DFT results

When an O atom (bonded to 1 Ga and 2 Zn; 3.20 Å from the defect) at an O vacancy holding one H (charge -1; as H on metal; the missing O was bonded to 1 Ga and 2 Zn; nearest metals Zn at 1.8 Å, Zn at 2.5 Å, Ga at 2.7 Å, Zn at 3.4 Å and Ga at 3.8 Å) in amorphous InGaZnO4 of low density (5.53 g/cm³) is calculated with DFT (r2SCAN) (remark: not checked against measurements; a learned potential made the glass; metals trap two of the electrons, and in HSE06 such forms are almost never as stable as charge +1; without the cell's charged background, about 0.2 eV higher per unit of positive charge; with the core hole its sign may differ), the initial-state O 1s binding-energy shift (relative to its element's mean in the defect-free film) is -0.38 eV and the initial-state O 1s binding-energy shift (relative to the same atom without the defect) is 0.08 eV.
We ran DFT (r2SCAN) on an O atom (bonded to 4 In; 3.68 Å from the defect) at an O vacancy (charge 0; the missing O was bonded to 3 In; nearest metals In at 1.8 Å, In at 2.2 Å, In at 2.3 Å, In at 2.8 Å and Ga at 3.8 Å) in In-Ga-O in the amorphous phase (In:Ga at. ratio 3:1) (remark: not checked against measurements; a learned potential made the glass; with the core hole its sign may differ) and found that its initial-state O 1s binding-energy shift (relative to its element's mean in the defect-free film) is 0.27 eV and its initial-state O 1s binding-energy shift (relative to the same atom without the defect) is 0.08 eV.
When an O atom (bonded to 2 In and 1 Zn; 3.17 Å from the defect) at interstitial H (charge -1; as a hydroxyl; nearest metals Zn at 2.7 Å, In at 2.8 Å, In at 2.8 Å, In at 2.8 Å and Zn at 2.9 Å) in amorphous In-Ga-Zn oxide (In:Ga:Zn = 5:1:3) is calculated with DFT (r2SCAN) (remark: not checked against measurements; a learned potential made the glass; it may ionize in a larger cell; metals trap two of the electrons, and in HSE06 such forms are almost never as stable as charge +1; includes a lasting rearrangement of the glass; without the cell's charged background, about 0.2 eV higher per unit of positive charge; with the core hole its sign may differ), the initial-state O 1s binding-energy shift (relative to its element's mean in the defect-free film) is -0.37 eV and the initial-state O 1s binding-energy shift (relative to the same atom without the defect) is 0.01 eV.
We ran DFT (r2SCAN) on an O atom (bonded to 2 In and 1 Zn; 2.34 Å from the defect) at interstitial H (charge +1; as a hydroxyl; nearest metals Zn at 2.4 Å, Ga at 2.5 Å, In at 2.7 Å, Zn at 2.8 Å and Ga at 3.1 Å) in In-Ga-Zn oxide (amorphous, 2:1:1 metal atomic ratio) (remark: not checked against measurements; a learned potential made the glass; without the cell's charged background, about 0.2 eV higher per unit of positive charge; with the core hole its sign may differ) and found that its initial-state O 1s binding-energy shift (relative to its element's mean in the defect-free film) is 0.03 eV and its initial-state O 1s binding-energy shift (relative to the same atom without the defect) is 0.17 eV.
We ran DFT (r2SCAN) on an O atom (neighbours Zn at 1.96 Å (which has 4 O), Zn at 2.05 Å (4 O), In at 2.07 Å (5 O), Zn at 2.36 Å (5 O), Zn at 2.44 Å (5 O)) in In-Zn-O in the amorphous phase (In:Zn at. ratio 1:3) (sample 2, generated by quenching, no defect introduced) (remark: not checked against measurements; a learned potential made the glass) and found that its initial-state O 1s binding-energy shift (relative to its element's mean in the defect-free film) is 0.12 eV.
We ran DFT (r2SCAN) on an O atom (neighbours In at 2.15 Å (which has 6 O), In at 2.19 Å (6 O), In at 2.36 Å (6 O), Zn at 2.39 Å (5 O)) in In-Ga-Zn oxide (amorphous, 1:1:4 metal atomic ratio) (sample 4, generated by quenching, no defect introduced) (remark: not checked against measurements; a learned potential made the glass) and found that its initial-state O 1s binding-energy shift (relative to its element's mean in the defect-free film) is 0.20 eV.
When an O atom (bonded to 4 In; 3.84 Å from the defect) at interstitial H (charge +1; as a hydroxyl; nearest metals In at 2.6 Å, In at 2.6 Å, Ga at 2.7 Å, In at 3.1 Å and Zn at 3.2 Å) in In-Ga-Zn oxide (amorphous, 10:1:1 metal atomic ratio) is calculated with DFT (r2SCAN) (remark: not checked against measurements; a learned potential made the glass; without the cell's charged background, about 0.2 eV higher per unit of positive charge; with the core hole its sign may differ), the initial-state O 1s binding-energy shift (relative to its element's mean in the defect-free film) is 0.17 eV and the initial-state O 1s binding-energy shift (relative to the same atom without the defect) is 0.00 eV.
We ran DFT (r2SCAN) on an O atom (neighbours In at 2.04 Å (which has 5 O), In at 2.08 Å (6 O), In at 2.11 Å (6 O); 2.63 Å from the defect) at interstitial H (charge -1; as H on metal; nearest metals In at 1.8 Å, In at 2.1 Å, Ga at 2.9 Å, In at 3.0 Å and Ga at 3.4 Å) in amorphous In-Ga-Zn oxide (In:Ga:Zn = 2:3:1) (remark: not checked against measurements; a learned potential made the glass; usually not the lowest form at this charge; without the cell's charged background, about 0.2 eV higher per unit of positive charge; with the core hole its sign may differ) and found that its initial-state O 1s binding-energy shift (relative to its element's mean in the defect-free film) is -0.72 eV and its initial-state O 1s binding-energy shift (relative to the same atom without the defect) is -1.00 eV.
When an O atom (bonded to 3 In and 1 Zn; 3.50 Å from the defect) at an O vacancy (charge 0; the missing O was bonded to 1 In and 2 Ga; nearest metals Ga at 1.4 Å, In at 1.9 Å, Ga at 2.0 Å, In at 3.5 Å and In at 3.6 Å) in In-Ga-Zn oxide (amorphous, 4:1:1 metal atomic ratio) is calculated with DFT (r2SCAN) (remark: not checked against measurements; a learned potential made the glass; with the core hole its sign may differ), the initial-state O 1s binding-energy shift (relative to its element's mean in the defect-free film) is 0.87 eV and the initial-state O 1s binding-energy shift (relative to the same atom without the defect) is -0.03 eV.
We ran DFT (r2SCAN) on an O atom (bonded to 2 In and 1 Ga; 3.84 Å from the defect) at interstitial H (charge -1; as a hydroxyl; nearest metals Zn at 2.5 Å, Zn at 2.5 Å, Zn at 2.6 Å, In at 2.7 Å and In at 2.7 Å) in In-Ga-Zn oxide (amorphous, 2:1:3 metal atomic ratio) (remark: not checked against measurements; a learned potential made the glass; metals trap two of the electrons, and in HSE06 such forms are almost never as stable as charge +1; includes a lasting rearrangement of the glass; without the cell's charged background, about 0.2 eV higher per unit of positive charge; with the core hole its sign may differ) and found that its initial-state O 1s binding-energy shift (relative to its element's mean in the defect-free film) is -0.46 eV and its initial-state O 1s binding-energy shift (relative to the same atom without the defect) is 0.15 eV.
We ran DFT (r2SCAN) on an O atom (bonded to 2 Ga and 2 Zn; 3.47 Å from the defect) at an O vacancy (charge 0; the missing O was bonded to 1 Ga and 3 Zn; nearest metals Zn at 1.5 Å, Ga at 1.7 Å, Zn at 2.0 Å, Zn at 3.1 Å and Zn at 3.2 Å) in amorphous Ga-Zn oxide (Ga:Zn = 1:2) (remark: not checked against measurements; a learned potential made the glass; with the core hole its sign may differ) and found that its initial-state O 1s binding-energy shift (relative to its element's mean in the defect-free film) is -0.02 eV and its initial-state O 1s binding-energy shift (relative to the same atom without the defect) is -0.03 eV.
We ran DFT (r2SCAN) on an O atom (bonded to 1 In and 2 Ga; 3.66 Å from the defect) at interstitial H (charge -1; as a hydroxyl; nearest metals Ga at 2.4 Å, In at 2.6 Å, Zn at 2.9 Å, Ga at 3.1 Å and Ga at 3.3 Å) in In-Ga-Zn oxide (amorphous, 1:1:2 metal atomic ratio) (remark: not checked against measurements; a learned potential made the glass; metals trap two of the electrons, and in HSE06 such forms are almost never as stable as charge +1; includes a lasting rearrangement of the glass; without the cell's charged background, about 0.2 eV higher per unit of positive charge; with the core hole its sign may differ) and found that its initial-state O 1s binding-energy shift (relative to its element's mean in the defect-free film) is 0.53 eV and its initial-state O 1s binding-energy shift (relative to the same atom without the defect) is -0.25 eV.
We ran DFT (r2SCAN) on an O atom (bonded to 2 In, 1 Ga and 1 Zn; 2.36 Å from the defect) at interstitial H (charge +1; as a hydroxyl; nearest metals Zn at 2.3 Å, In at 2.5 Å, Zn at 2.6 Å, In at 2.6 Å and In at 2.8 Å) in amorphous In-Ga-Zn oxide (In:Ga:Zn = 2:2:1) (remark: not checked against measurements; a learned potential made the glass; without the cell's charged background, about 0.2 eV higher per unit of positive charge; with the core hole its sign may differ) and found that its initial-state O 1s binding-energy shift (relative to its element's mean in the defect-free film) is 0.12 eV and its initial-state O 1s binding-energy shift (relative to the same atom without the defect) is 0.02 eV.
We ran DFT (r2SCAN) on an O atom (bonded to 3 Ga and 1 Zn; 3.06 Å from the defect) at an O vacancy holding one H (charge -1; as H on metal; the missing O was bonded to 2 Ga and 2 Zn; nearest metals Ga at 1.4 Å, Ga at 1.7 Å, Ga at 2.1 Å, Ga at 3.0 Å and Ga at 3.6 Å) in Ga-Zn-O in the amorphous phase (Ga:Zn at. ratio 5:1) (remark: not checked against measurements; a learned potential made the glass; metals trap two of the electrons, and in HSE06 such forms are almost never as stable as charge +1; without the cell's charged background, about 0.2 eV higher per unit of positive charge; with the core hole its sign may differ) and found that its initial-state O 1s binding-energy shift (relative to its element's mean in the defect-free film) is 0.50 eV and its initial-state O 1s binding-energy shift (relative to the same atom without the defect) is -0.30 eV.
We ran DFT (r2SCAN) on an O atom (bonded to 3 In; 3.37 Å from the defect) at interstitial H (charge -1; as a hydroxyl; nearest metals Zn at 2.4 Å, Zn at 2.4 Å, Zn at 2.5 Å, In at 2.8 Å and In at 2.9 Å) in In-Ga-Zn oxide (amorphous, 3:1:2 metal atomic ratio) (remark: not checked against measurements; a learned potential made the glass; metals trap two of the electrons, and in HSE06 such forms are almost never as stable as charge +1; without the cell's charged background, about 0.2 eV higher per unit of positive charge; with the core hole its sign may differ) and found that its initial-state O 1s binding-energy shift (relative to its element's mean in the defect-free film) is -0.38 eV and its initial-state O 1s binding-energy shift (relative to the same atom without the defect) is 0.05 eV.